With scalar-relativistic r²SCAN, we obtain for the Co–Ir pair (neutral atoms, isolated) (lowest unrestricted SCF solution located) a ⟨S^2⟩ at 0.35 Å separation of 0.00, a ⟨S^2⟩ at 0.4 Å separation of 0.00, a ⟨S^2⟩ at 0.45 Å separation of 0.00, a ⟨S^2⟩ at 0.5 Å separation of 2.01, a ⟨S^2⟩ at 0.6 Å separation of 2.76 and a ⟨S^2⟩ at 0.7 Å separation of 2.12.
Calculations on the Cl–Sc pair (neutral atoms, isolated) (lowest unrestricted SCF solution located) with scalar-relativistic r²SCAN yield a ⟨S^2⟩ at 1 Å separation of 6.00, a ⟨S^2⟩ at 1.1 Å separation of 2.27, a ⟨S^2⟩ at 1.2 Å separation of 2.03, a ⟨S^2⟩ at 1.3 Å separation of 0.00, a ⟨S^2⟩ at 1.4 Å separation of 0.00 and a ⟨S^2⟩ at 1.5 Å separation of 0.00.
With scalar-relativistic r²SCAN, we obtain for the Na–Mn pair (neutral atoms, isolated) (lowest unrestricted SCF solution located) a ⟨S^2⟩ at 2.8 Å separation of 12.02.
With scalar-relativistic r²SCAN, we obtain for an isolated pair of neutral K and Tl atoms (lowest electronic state found, spin-unrestricted) a ⟨S^2⟩ at 0.7 Å separation of 2.01, a ⟨S^2⟩ at 0.8 Å separation of 2.01, a ⟨S^2⟩ at 0.9 Å separation of 2.01, a ⟨S^2⟩ at 1 Å separation of 2.01, a ⟨S^2⟩ at 1.1 Å separation of 2.01 and a ⟨S^2⟩ at 1.2 Å separation of 2.01.
With scalar-relativistic r²SCAN, we obtain for an isolated pair of neutral Li and Tl atoms (lowest electronic state found, spin-unrestricted) a ⟨S^2⟩ at 1.5 Å separation of 2.01, a ⟨S^2⟩ at 1.6 Å separation of 2.01, a ⟨S^2⟩ at 1.8 Å separation of 2.01, a ⟨S^2⟩ at 2 Å separation of 2.01, a ⟨S^2⟩ at 2.2 Å separation of 2.01 and a ⟨S^2⟩ at 2.4 Å separation of 2.01.
Calculations on an isolated pair of neutral Rb and Cs atoms (lowest electronic state found, spin-unrestricted) with scalar-relativistic r²SCAN yield a ⟨S^2⟩ at 3.75 Å separation of 0.14.
With scalar-relativistic r²SCAN, we obtain for the Ag–La pair (neutral atoms, isolated) (lowest unrestricted SCF solution located) a ⟨S^2⟩ at 1.4 Å separation of 2.03, a ⟨S^2⟩ at 1.5 Å separation of 2.03, a ⟨S^2⟩ at 1.6 Å separation of 2.03, a ⟨S^2⟩ at 1.8 Å separation of 2.03, a ⟨S^2⟩ at 2 Å separation of 2.03 and a ⟨S^2⟩ at 2.2 Å separation of 2.02.
With scalar-relativistic r²SCAN, we obtain for an isolated pair of neutral Tc and Pt atoms (lowest electronic state found, spin-unrestricted) a ⟨S^2⟩ at 0.4 Å separation of 3.78, a ⟨S^2⟩ at 0.45 Å separation of 3.75, a ⟨S^2⟩ at 0.5 Å separation of 3.75, a ⟨S^2⟩ at 0.6 Å separation of 3.77, a ⟨S^2⟩ at 0.7 Å separation of 8.76 and a ⟨S^2⟩ at 0.8 Å separation of 8.76.
With scalar-relativistic r²SCAN, we obtain for an isolated pair of neutral Li and Mg atoms (lowest electronic state found, spin-unrestricted) a ⟨S^2⟩ at 2 Å separation of 0.78, a ⟨S^2⟩ at 2.2 Å separation of 0.77, a ⟨S^2⟩ at 2.4 Å separation of 0.77 and a ⟨S^2⟩ at 2.6 Å separation of 0.77.
Calculations on the F–Sb pair (neutral atoms, isolated) (lowest unrestricted SCF solution located) with scalar-relativistic r²SCAN yield a ⟨S^2⟩ at 0.2 Å separation of 0.00, a ⟨S^2⟩ at 0.25 Å separation of 0.00, a ⟨S^2⟩ at 0.3 Å separation of 0.00, a ⟨S^2⟩ at 0.35 Å separation of 0.00, a ⟨S^2⟩ at 0.4 Å separation of 0.00 and a ⟨S^2⟩ at 0.45 Å separation of 0.00.
With scalar-relativistic r²SCAN, we obtain for the P–Ar pair (neutral atoms, isolated) (lowest unrestricted SCF solution located) a ⟨S^2⟩ at 2.8 Å separation of 3.75, a ⟨S^2⟩ at 3 Å separation of 3.75, a ⟨S^2⟩ at 3.25 Å separation of 3.75 and a ⟨S^2⟩ at 3.5 Å separation of 3.75.
With scalar-relativistic r²SCAN, we obtain for an isolated pair of neutral Ca and Rb atoms (lowest electronic state found, spin-unrestricted) a ⟨S^2⟩ at 0.6 Å separation of 0.75, a ⟨S^2⟩ at 0.7 Å separation of 0.75, a ⟨S^2⟩ at 0.8 Å separation of 0.76, a ⟨S^2⟩ at 0.9 Å separation of 0.76, a ⟨S^2⟩ at 1 Å separation of 8.75 and a ⟨S^2⟩ at 1.1 Å separation of 3.79.
Calculations on the C–Pd pair (neutral atoms, isolated) (lowest unrestricted SCF solution located) with scalar-relativistic r²SCAN yield a ⟨S^2⟩ at 0.45 Å separation of 2.05, a ⟨S^2⟩ at 0.5 Å separation of 2.05, a ⟨S^2⟩ at 0.6 Å separation of 2.00, a ⟨S^2⟩ at 0.7 Å separation of 0.00, a ⟨S^2⟩ at 0.8 Å separation of 0.00 and a ⟨S^2⟩ at 0.9 Å separation of 0.00.
Calculations on the Ag–Cd pair (neutral atoms, isolated) (lowest unrestricted SCF solution located) with scalar-relativistic r²SCAN yield a ⟨S^2⟩ at 0.8 Å separation of 0.75, a ⟨S^2⟩ at 0.9 Å separation of 3.77, a ⟨S^2⟩ at 1 Å separation of 3.76, a ⟨S^2⟩ at 1.1 Å separation of 3.76, a ⟨S^2⟩ at 1.2 Å separation of 3.76 and a ⟨S^2⟩ at 1.3 Å separation of 0.76.
Calculations on an isolated pair of neutral Cu and As atoms (lowest electronic state found, spin-unrestricted) with scalar-relativistic r²SCAN yield a ⟨S^2⟩ at 2 Å separation of 2.01.
Calculations on the Cr–Ir pair (neutral atoms, isolated) (lowest unrestricted SCF solution located) with scalar-relativistic r²SCAN yield a ⟨S^2⟩ at 0.3 Å separation of 3.77, a ⟨S^2⟩ at 0.35 Å separation of 3.76, a ⟨S^2⟩ at 0.4 Å separation of 0.76, a ⟨S^2⟩ at 0.45 Å separation of 0.75, a ⟨S^2⟩ at 0.5 Å separation of 3.76 and a ⟨S^2⟩ at 0.6 Å separation of 8.75.